Simulation summary

crystal, symmetry, system, method, remark, electron affinity [eV]
(010)-oriented Mg₂GeSiO₆ surface, #14, 7.6 Å film, r2SCAN+rVV10, -, 3.45
(110)-oriented Si₂GeSn surface, #42, "13.0 Å film, hydrogen-capped", r2SCAN+rVV10, -, 3.87
In2Al2PSb3, Cm, "(010) surface, 10.9 Å film", HSEsol, -, 4.07
(110)-oriented Cs₂AgIrCl₆ surface, #225, 14.2 Å film, optB88-vdW, -, 5.28
(100)-oriented Mg₂Zn₃Se₅ surface, #119, 4.1 Å film, r2SCAN+D3(BJ)-ATM, -, 3.24
(10-10)-oriented magnesium nitride surface, #194, 12.0 Å film, DFT-LDA, -, 3.32
(010)-oriented GaAlS₃ surface, #62, 5.3 Å film, r²SCAN, -, 3.99
(100)-oriented antiperovskite Sr₃GeO surface, #62, 7.1 Å film, GGA-PBEsol, -, 1.96
germanium telluride, -, two-dimensional structure, r²SCAN, doubtful, 3.48
ZrBrCl, #160, "two-dimensional structure, 1 layer", N12-SX, doubtful, 2.73
(010)-oriented NaLiTe surface, #62, 11.4 Å film, HSE, -, 2.28
(100)-oriented potassium trisulfide surface, #36, 14.3 Å film, r²SCAN, -, 3.22
(001)-oriented strontium polonide surface, #225, 13.5 Å film, r2SCAN+SOC, -, 2.46
(010)-oriented SrMg₃SnN₄ surface, #8, 6.9 Å film, HSE, -, 3.40
(11-20)-oriented BaZnGe surface, #194, 4.4 Å film, GGA-PBEsol, -, 2.47
Mo₂SeTe₃, #12, "two-dimensional structure, 1 layer", DFT-LDA, doubtful, 3.97